amorphous Hf49Al27Ti24 oxide | r2SCAN (remark: a learned potential made the glass) | static relative permittivity 17.9
melt-quenched amorphous Sn–Ge–Si–Te (13 at.% Sn, 20 at.% Ge, 25 at.% Si and 42 at.% Te) | r2SCAN (remark: a learned potential made the glass) | static relative permittivity 24.3
amorphous Sn48Zn26Al20Ga6 oxide | r2SCAN (remark: a learned potential made the glass) | static relative permittivity 12.4
melt-quenched amorphous SnZnInMgOx (Sn:Zn:In:Mg = 37:30:19:14) | r2SCAN (remark: a learned potential made the glass) | static relative permittivity 15.2
melt-quenched amorphous Si-B-Al-O-N (cation ratio Si:B:Al = 81:12:7, N/(N+O) = 0.23) | r2SCAN (remark: a learned potential made the glass) | static relative permittivity 4.69
melt-quenched amorphous Si-B-Ba-O-N (cation ratio Si:B:Ba = 64:28:8, N/(N+O) = 0.35) | r2SCAN (remark: a learned potential made the glass) | static relative permittivity 6.25
melt-quenched amorphous Ge–Te–S (50 at.% Ge, 15 at.% Te and 35 at.% S) | r2SCAN (remark: a learned potential made the glass) | static relative permittivity 23.1
melt-quenched amorphous Sn–Ge–Si–Te (15 at.% Sn, 19 at.% Ge, 16 at.% Si and 50 at.% Te) | r2SCAN (remark: a learned potential made the glass) | static relative permittivity 29.1
amorphous Si85Ca15 oxide | r2SCAN (remark: a learned potential made the glass) | static relative permittivity 5.21
melt-quenched amorphous hafnium zirconium titanium oxide (Zr/(Hf+Zr+Ti) = 0.26, Ti/(Hf+Zr+Ti) = 0.19) | r2SCAN (remark: a learned potential made the glass) | static relative permittivity 22.0
melt-quenched amorphous HfAlScOx (Hf:Al:Sc = 66:25:9) | r2SCAN (remark: a learned potential made the glass) | static relative permittivity 17.3
melt-quenched amorphous NbTaTiOx (Nb:Ta:Ti = 43:30:27) | r2SCAN (remark: a learned potential made the glass) | static relative permittivity 22.4
amorphous Ge37S37Se26 | r2SCAN (remark: a learned potential made the glass) | static relative permittivity 9.53
melt-quenched amorphous ZrTaOx (Zr:Ta = 71:29) | r2SCAN (remark: a learned potential made the glass) | static relative permittivity 20.6
melt-quenched amorphous ZnSnGaOx (Zn:Sn:Ga = 65:20:15) | r2SCAN (remark: a learned potential made the glass) | static relative permittivity 13.6
melt-quenched amorphous SiCaBOx (Si:Ca:B = 39:35:26) | r2SCAN (remark: a learned potential made the glass) | static relative permittivity 6.84